{"compound": "tetragonal LaCoPdP2 (110) surface", "space_group": "P4/nmm", "system": "thickness t = 4.1 Å", "method": "HSE12", "remark": "doubtful", "calculated E_gap [eV]": 0.25}
{"compound": "tetragonal TaPd (110) surface", "space_group": "P4/nmm", "system": "thickness t = 7.0 Å", "method": "r²SCAN+SOC", "calculated E_gap [eV]": 0.00}
{"compound": "trigonal SnAu2InBi", "space_group": "P3m1", "method": "hybrid DFT (HSE06)", "calculated E_gap [eV]": 0.00}
{"compound": "Pd3Te", "system": "slab model of the (110) surface, ~14 Å thick, outermost Pd replaced by Pt", "method": "hybrid DFT (HSE06)", "calculated E_gap [eV]": 0.00}
{"compound": "orthorhombic ordered BaS0.2Se0.8 (100) surface", "space_group": "Immm", "system": "thickness t = 9.2 Å", "method": "HISS", "calculated E_gap [eV]": 3.11}
{"compound": "cubic ordered Mg0.75Cd0.25Se", "space_group": "P-43m", "method": "r²SCAN+D3(BJ)-ATM", "calculated E_gap [eV]": 2.67}
{"compound": "triclinic BaSrCu2O4", "space_group": "P-1", "method": "DFT (PBEsol)", "calculated E_gap [eV]": 0.00}
{"compound": "rhombohedral Y4SeS2 (11-20) surface", "space_group": "R-3m", "system": "thickness t = 3.8 Å", "method": "BEEF-vdW", "calculated E_gap [eV]": 0.00}
{"compound": "orthorhombic Nb3WMo2 (100) surface", "space_group": "Cmmm", "system": "thickness t = 9.0 Å", "method": "HSEsol", "calculated E_gap [eV]": 0.00}
{"compound": "tetragonal YNi2Zn4", "space_group": "I4/mmm", "method": "MS0", "calculated E_gap [eV]": 0.00}
{"compound": "Sr3Al2Ge2", "system": "slab model of the (010) surface, ~7 Å thick, outermost Al replaced by Sn", "method": "DFT (r2SCAN)", "calculated E_gap [eV]": 0.00}
{"compound": "orthorhombic Ag2GeS2Te", "space_group": "Imm2", "method": "HISS", "calculated E_gap [eV]": 1.39}
{"compound": "monoclinic La2AuP2O (110) surface", "space_group": "C2/m", "system": "thickness t = 11.9 Å", "method": "HSEsol+SOC", "calculated E_gap [eV]": 0.79}
{"compound": "Rb2TiCl4Br2", "space_group": "I4/mmm", "system": "(100) surface, 10.7 Å film", "method": "HISS", "calculated E_gap [eV]": 3.72}
{"compound": "monoclinic Ag2SO3 (silver sulfite)", "space_group": "P21/c", "system": "(001) surface, thickness t = 4.7 Å", "method": "DFT (r2SCAN)", "calculated E_gap [eV]": 2.75, "experiment": "bulk Ag2SO3 (P21/c): optical gap = 3.31 eV (powder, UV-vis diffuse reflectance)"}
{"compound": "Sn5CdTe3Se3", "space_group": "P1", "method": "r²SCAN+rVV10", "remark": "doubtful: the cells may differ in a second way, such as a distortion that only some of them made, so their differences needn't come from the stated change", "calculated E_gap [eV]": 0.49}
{"compound": "MoCr", "space_group": "Cmmm", "system": "(010) surface, 12.8 Å film", "method": "TASK", "calculated E_gap [eV]": 0.00}
{"compound": "monoclinic KCl2", "space_group": "C2/m", "method": "TASK", "calculated E_gap [eV]": 3.69}
{"compound": "CuMnGaS3", "space_group": "P1", "method": "evGW0@r²SCAN", "calculated E_gap [eV]": 1.50}
{"compound": "orthorhombic ordered Mg0.5Zn0.5Te", "space_group": "Fdd2", "method": "DFT (PBEsol)", "calculated E_gap [eV]": 1.77}
{"compound": "trigonal Co3PdNi2 (11-20) surface", "space_group": "P3m1", "system": "thickness t = 7.6 Å", "method": "hybrid DFT (HSE06)", "calculated E_gap [eV]": 0.00}
{"compound": "CaCl2 (calcium chloride)", "system": "slab model of the (101) surface, ~14 Å thick, outermost Cl replaced by I", "method": "GW (G0W0 from r²SCAN)", "calculated E_gap [eV]": 6.88}
{"compound": "La3Ag2Al4", "system": "slab model of the (001) surface, approximately 8 Å thick, indexed in the ordered unit cell, with Mg on the outermost Al sites", "method": "hybrid DFT (HSE06)", "calculated E_gap [eV]": 0.00}
{"compound": "tetragonal ZrTaCoSi2 (100) surface", "space_group": "I-4m2", "system": "thickness t = 5.7 Å", "method": "DFT (r2SCAN)", "calculated E_gap [eV]": 0.00}